DFT results

[PBEsol] W₅As₄ (I4/m, no. 87): elastic constant C33 = 304.1 GPa, elastic constant C44 = 112.7 GPa, Poisson's ratio (Hill average) = 0.274, longitudinal speed of sound in a polycrystal = 4.856 km/s, transverse speed of sound in a polycrystal = 2.708 km/s, elastic Debye temperature = 351.7 K
[PBEsol] Pd₄Ag₃Ga (I4/mmm, no. 139): elastic constant C33 = 179.1 GPa, elastic constant C44 = 83.31 GPa, Poisson's ratio (Hill average) = 0.374, longitudinal speed of sound in a polycrystal = 4.418 km/s, transverse speed of sound in a polycrystal = 1.985 km/s, elastic Debye temperature = 269.0 K
[PBEsol] BeAg₂SiSe₄ (I4̄, no. 82): elastic constant C33 = 75.80 GPa, elastic constant C44 = 21.17 GPa, Poisson's ratio (Hill average) = 0.362, longitudinal speed of sound in a polycrystal = 4.134 km/s, transverse speed of sound in a polycrystal = 1.923 km/s, elastic Debye temperature = 230.9 K
[PBEsol] Zr₂Ag₃ (P4/nmm, no. 129): elastic constant C33 = 187.4 GPa, elastic constant C44 = 68.31 GPa, Poisson's ratio (Hill average) = 0.350
[PBEsol] Y₃RuGa₃Ge₂ (P6̄2m, no. 189): elastic constant C33 = 183.7 GPa, elastic constant C44 = 85.46 GPa, Poisson's ratio (Hill average) = 0.240, longitudinal speed of sound in a polycrystal = 5.108 km/s, transverse speed of sound in a polycrystal = 2.988 km/s, elastic Debye temperature = 368.5 K
[PBEsol] Mo₄Cr₅ (I4/mmm, no. 139): elastic constant C33 = 486.0 GPa, elastic constant C44 = 103.0 GPa, Poisson's ratio (Hill average) = 0.303, longitudinal speed of sound in a polycrystal = 6.956 km/s, transverse speed of sound in a polycrystal = 3.699 km/s, elastic Debye temperature = 521.6 K
[PBEsol] W₄C₃ (R3̄m, no. 166): elastic constant C33 = 575.3 GPa, elastic constant C44 = 148.7 GPa, Poisson's ratio (Hill average) = 0.314, longitudinal speed of sound in a polycrystal = 5.896 km/s, transverse speed of sound in a polycrystal = 3.071 km/s, elastic Debye temperature = 458.2 K
[rVV10] Zr₃SiS₈ (P3̄m1, no. 164): elastic constant C33 = 40.36 GPa, elastic constant C44 = 7.68 GPa, highest zone-centre vibration of the computed cell = 351.9 cm⁻¹, energy of mixing from SiS2 and ZrS2 in the P-3m1 structure = 87.94 meV/atom, Poisson's ratio (Hill average) = 0.273
[PBEsol] V₂Nb₂C₃Si (P3m1, no. 156): elastic constant C33 = 370.8 GPa, elastic constant C44 = 192.5 GPa, Poisson's ratio (Hill average) = 0.257
[PBEsol] La₄PdZn (P4/mcc, no. 124): elastic constant C33 = 41.56 GPa, elastic constant C44 = 10.79 GPa, Poisson's ratio (Hill average) = 0.391, longitudinal speed of sound in a polycrystal = 2.786 km/s, transverse speed of sound in a polycrystal = 1.179 km/s, elastic Debye temperature = 131.4 K
[PBEsol] Zr₆GaSb₂ (P6̄2m, no. 189): elastic constant C33 = 164.9 GPa, elastic constant C44 = 73.07 GPa, highest zone-centre vibration of the computed cell = 270.4 cm⁻¹, Poisson's ratio (Hill average) = 0.280, longitudinal speed of sound in a polycrystal = 5.259 km/s, transverse speed of sound in a polycrystal = 2.905 km/s
[HSE06] La₂ScPd₄Sb₃ (P4̄m2, no. 115): elastic constant C33 = 131.8 GPa, elastic constant C44 = 11.03 GPa, Poisson's ratio (Hill average) = 0.389
[r2SCAN] Ba₂Pt₃Cu (R3̄m, no. 166): elastic constant C33 = 154.6 GPa, elastic constant C44 = 25.35 GPa, Poisson's ratio (Hill average) = 0.344, longitudinal speed of sound in a polycrystal = 3.435 km/s, transverse speed of sound in a polycrystal = 1.674 km/s, elastic Debye temperature = 203.2 K
[PBEsol] Ge₁₃Si (R3, no. 146): elastic constant C33 = 153.3 GPa, elastic constant C44 = 45.54 GPa, Poisson's ratio (Hill average) = 0.209, Vickers hardness (empirical estimate) = 7.639 GPa
[PBEsol] Zr6AlAs2 (P-62m): elastic constant C33 = 177.5 GPa, elastic constant C44 = 77.98 GPa, Poisson's ratio (Hill average) = 0.276, longitudinal speed of sound in a polycrystal = 5.649 km/s, transverse speed of sound in a polycrystal = 3.143 km/s, elastic Debye temperature = 385.5 K
[PBEsol] Cs₂AuBr₇ (I4/mmm, no. 139): elastic constant C33 = 34.84 GPa, elastic constant C44 = 2.35 GPa, Poisson's ratio (Hill average) = 0.323
[rVV10] Zr₃TiSe₈ (R3̄m, no. 166): elastic constant C33 = 39.30 GPa, elastic constant C44 = 2.78 GPa, Poisson's ratio (Hill average) = 0.320
[HSEsol] Y₄InSe₃ (I4/mmm, no. 139): elastic constant C33 = 186.6 GPa, elastic constant C44 = 29.03 GPa, Poisson's ratio (Hill average) = 0.251, longitudinal speed of sound in a polycrystal = 4.787 km/s, transverse speed of sound in a polycrystal = 2.760 km/s, elastic Debye temperature = 313.5 K
[HSE03] LaPt4Au8 (I4/mmm): elastic constant C33 = 175.2 GPa, elastic constant C44 = 45.51 GPa, Poisson's ratio (Hill average) = 0.374
[PBEsol] Hf₂Zr₃C₂N₃ (I4/mmm, no. 139): elastic constant C33 = 569.0 GPa, elastic constant C44 = 164.1 GPa, Poisson's ratio (Hill average) = 0.210, longitudinal speed of sound in a polycrystal = 7.295 km/s, transverse speed of sound in a polycrystal = 4.417 km/s, elastic Debye temperature = 635.2 K
[PBEsol] Rb₂TcCl₂Br₄ (I4/mmm, no. 139): elastic constant C33 = 20.50 GPa, elastic constant C44 = 8.93 GPa, Poisson's ratio (Hill average) = 0.297, longitudinal speed of sound in a polycrystal = 2.404 km/s, transverse speed of sound in a polycrystal = 1.292 km/s, elastic Debye temperature = 140.1 K
[PBEsol] YRhAl₄Ge₂ (R3̄m, no. 166): elastic constant C33 = 162.2 GPa, elastic constant C44 = 59.08 GPa, Poisson's ratio (Hill average) = 0.272, longitudinal speed of sound in a polycrystal = 5.752 km/s, transverse speed of sound in a polycrystal = 3.221 km/s, elastic Debye temperature = 401.0 K
[vdW-DF3-opt1] SrCaRh₂Ge₂ (P4mm, no. 99): elastic constant C33 = 58.51 GPa, elastic constant C44 = 33.74 GPa, Poisson's ratio (Hill average) = 0.242
[LDA] In3SeF7 (P3m1): elastic constant C33 = 18.48 GPa, elastic constant C44 = 2.29 GPa, Poisson's ratio (Hill average) = 0.298
[r2SCAN] Sr₃Au₂Sn (P4/mmm, no. 123): elastic constant C33 = 65.14 GPa, elastic constant C44 = 21.76 GPa, Poisson's ratio (Hill average) = 0.278, longitudinal speed of sound in a polycrystal = 3.067 km/s, transverse speed of sound in a polycrystal = 1.700 km/s, elastic Debye temperature = 182.9 K
[PBEsol] ScZrTiAl (P4/nmm, no. 129): elastic constant C33 = 141.1 GPa, elastic constant C44 = 55.25 GPa, Poisson's ratio (Hill average) = 0.273, longitudinal speed of sound in a polycrystal = 5.854 km/s, transverse speed of sound in a polycrystal = 3.272 km/s, elastic Debye temperature = 406.3 K
[PBEsol] RuNi₂Cu₂ (R3̄m, no. 166): elastic constant C33 = 372.4 GPa, elastic constant C44 = 81.37 GPa, Poisson's ratio (Hill average) = 0.307, longitudinal speed of sound in a polycrystal = 5.899 km/s, transverse speed of sound in a polycrystal = 3.113 km/s, elastic Debye temperature = 459.3 K
[PBEsol] YGaGe (P3m1): elastic constant C33 = 83.51 GPa, elastic constant C44 = 64.16 GPa, Poisson's ratio (Hill average) = 0.249, longitudinal speed of sound in a polycrystal = 4.688 km/s, transverse speed of sound in a polycrystal = 2.709 km/s, elastic Debye temperature = 328.4 K
[PBEsol] ScNi₂Ag (P4/mmm, no. 123): elastic constant C33 = 207.9 GPa, elastic constant C44 = 90.62 GPa, Poisson's ratio (Hill average) = 0.310
[PBEsol] K₂MgCoH₆ (P3̄m1, no. 164): elastic constant C33 = 113.0 GPa, elastic constant C44 = 10.81 GPa, Poisson's ratio (Hill average) = 0.217, longitudinal speed of sound in a polycrystal = 4.627 km/s, transverse speed of sound in a polycrystal = 2.781 km/s, elastic Debye temperature = 382.7 K
[PBEsol] LaAlWO₆ (P312, no. 149): elastic constant C33 = 185.0 GPa, elastic constant C44 = 53.11 GPa, Poisson's ratio (Hill average) = 0.332, longitudinal speed of sound in a polycrystal = 5.888 km/s, transverse speed of sound in a polycrystal = 2.956 km/s, elastic Debye temperature = 423.3 K
[PBEsol] Ta₂Nb₅N₇ (P6̄m2, no. 187): elastic constant C33 = 817.5 GPa, elastic constant C44 = 238.9 GPa, Poisson's ratio (Hill average) = 0.221